an In<sub>3</sub>BiS<sub>6</sub>(010) slab [P2<sub>1</sub>/m] (thickness t = 7.7 Å) was studied in HSE06 hybrid DFT, where its calculated electronic band gap equals 2.2 eV.
Within HSE12s, an Al<sub>4</sub>Co<sub>2</sub>Ir(0001) slab [R-3m] (thickness t = 12.9 Å) is found to have a calculated electronic band gap of 0.0 eV.
Within HISS+SOC, the (110) surface of CsBr2 [I4/mmm] (10.3 Å film) is found to have a calculated electronic band gap of 3.5 eV.
Within HSE06 hybrid DFT, a barium disilicide(10-11) slab [P6/mmm] (thickness t = 14.5 Å) is found to have a calculated electronic band gap of 0.0 eV. Experimentally, bulk BaSi2 (phase not stated) has a band gap of 1.3 eV (approximate value).
Within HSE06 hybrid DFT, a (10-11) film of Pt2PdIn4 (about 7 Å thick (on the ordered crystal's own axes)) is found to have a calculated electronic band gap of 0.0 eV.
Within HSE06 hybrid DFT, Cu<sub>9</sub>Ni<sub>2</sub>Li [P-3m1] is found to have a calculated electronic band gap of 0.0 eV.
a BaCs<sub>2</sub>I<sub>4</sub>(001) slab [C2/m] (thickness t = 9.3 Å) was studied in DFT-LDA, where its calculated electronic band gap equals 3.3 eV.
Within PBEsol+DMFT, PdTe<sub>5</sub> [P2/m] is found to have a calculated electronic band gap of 0.0 eV.
Within HSE06 hybrid DFT, MnScS<sub>2</sub> [P4/mmm] is found to have a calculated electronic band gap of 0.0 eV.
Within r2SCAN meta-GGA, a (110) film of MgLaNiAl (about 8 Å thick (on the ordered crystal's own axes)) is found to have a calculated electronic band gap of 0.0 eV.
a Ga<sub>4</sub>Eu(100) slab [I4/mmm] (thickness t = 4.3 Å) was studied in DFT (PBEsol), where its calculated electronic band gap equals 0.0 eV.
a PdRu<sub>6</sub>Nb<sub>5</sub>(001) slab [Immm] (thickness t = 19.1 Å) was studied in HSE06 hybrid DFT, where its calculated electronic band gap equals 0.0 eV.
Within DFT (PBEsol), NaLiCO3 [P63/mmc] is found to have a calculated electronic band gap of 3.1 eV.
BiTiHf [Pnma] was studied in HSE06 hybrid DFT, where its calculated electronic band gap equals 0.0 eV.
Within HSE06 hybrid DFT, a Cr<sub>2</sub>La<sub>3</sub>N<sub>6</sub>(101) slab [I4/mmm] (thickness t = 11.2 Å) is found to have a calculated electronic band gap of 0.0 eV.
Within r2SCAN meta-GGA, AlPt<sub>3</sub>Mg<sub>2</sub> [Cmmm] is found to have a calculated electronic band gap of 0.0 eV.
Within DFT-LDA, InSbSe<sub>2</sub> [R-3m] is found to have a calculated electronic band gap of 0.0 eV.
A thin (100)-oriented layer of Sc<sub>7</sub>Y<sub>3</sub> (roughly 8 Å in thickness, a {110} face of the cubic parent, outermost scandium substituted with titanium) was studied in HSE06 hybrid DFT, where its calculated electronic band gap equals 0.0 eV.
Within HSE06 hybrid DFT, ordered Hf<sub>0.5</sub>Zr<sub>0.5</sub>Zn<sub>2</sub> [Immm] is found to have a calculated electronic band gap of 0.0 eV.
Within HSE06 hybrid DFT, an AlCuNb(100) slab [I4mm] (thickness t = 5.7 Å) is found to have a calculated electronic band gap of 0.0 eV.
Within HSE06 hybrid DFT, a thin (100)-oriented layer of Pd<sub>2</sub>BaSb<sub>2</sub> (~7 Å thick, outermost Pd replaced by Pt) is found to have a calculated electronic band gap of 0.0 eV.
cadmium pyroniobate [C2/m] was studied in HSE06 hybrid DFT, where its calculated electronic band gap equals 4.8 eV.
Within HSE06 hybrid DFT, ordered Ag<sub>2</sub>Cd<sub>0.5</sub>Hg<sub>0.5</sub>SnS<sub>2</sub>Se<sub>2</sub> [P1] is found to have a calculated electronic band gap of 0.9 eV.
ordered Hf<sub>0.5</sub>Zr<sub>0.5</sub>TiGe [Fmm2] was studied in DFT (PBEsol), where its calculated electronic band gap equals 0.0 eV.